bare β-Si3N4(0001), N atom (in C6H18N3Ti; bonded to 2 C and Ti) of reacted Ti(NMe2)4 (split into C6H18N3Ti (on N and Si) and C2H6N (on Si)), coverage 0.67 per nm²
functional: r2SCAN ΔSCF on r2SCAN+rVV10 geometries
remark: its lab check passed, but had no case like this; the surface is metastable, as it has a lower form; other products may be lower
N 1s core-level binding energy (CLBE, from the surface's pre-adsorption vacuum level, aligned to one measured peak): 403.38 eV
N 1s core-level shift with respect to the substrate line: 0.75 eV
initial-state part of BE(N 1s) − BE(substrate N 1s): 1.07 eV
N 1s XPS shift due to final-state effects, measured from the substrate's own peak: -0.32 eV